r2SCAN+rVV10 gives a film of Cu(111) on rutile-type ZnF₂(100) (remark: this method failed a lab check: a work of adhesion's change between two substrates) an interfacial cleavage energy of 0.54 J m⁻², a Wad (capped at 2γ_metal) of 0.54 J m⁻² and an equilibrium wetting angle θeq of 135 degrees.

r2SCAN+rVV10 predicts that SrMg₂As₂(101̄1) on top of GeS(100) has a work of separation (WoS) of 0.58 J m⁻², a shortest nearest-neighbour distance across the interface of 2.54 Å and an interfacial dipole of -0.62 eV.

r2SCAN+rVV10 predicts that Sm(0001) on top of TiSi₂(010) [Cmcm] has a work of separation (WoS) of 3.35 J m⁻², a shortest nearest-neighbour distance across the interface of 2.75 Å and a ΔΦ (Sm relative to TiSi₂) of -1.93 eV.

r2SCAN+rVV10 predicts that LaSb(100) on top of Tm(0001) has a work of separation (WoS) of 1.73 J m⁻², a shortest nearest-neighbour distance across the interface of 3.01 Å and a ΔΦ (LaSb relative to Tm) of 0.35 eV.

r2SCAN+rVV10 predicts that Cu₆Sn₅(100) on top of SnSe(111) [Cmcm] (remark: this method failed a lab check: work of separation) has a work of separation (WoS) of 0.83 J m⁻².

r2SCAN+rVV10 gives a film of CuPd(110) on anti-anatase-type Mo₂N(001) an interfacial cleavage energy of 3.41 J m⁻², a Wad (capped at 2γ_metal) of 3.41 J m⁻², an equilibrium wetting angle θeq of 42 degrees and an equilibrium interfacial distance d0 of 2.22 Å.

r2SCAN+rVV10 predicts that NbRuSb(110) on top of KSmS₂(101̄4) has a work of separation (WoS) of 0.96 J m⁻², a shortest nearest-neighbour distance across the interface of 2.51 Å and an interfacial dipole of 0.96 eV.

r2SCAN+rVV10 predicts that SrSn(001) on top of Rb₂S₅(001) (remark: this method failed a lab check: work of separation) has a work of separation (WoS) of 1.57 J m⁻².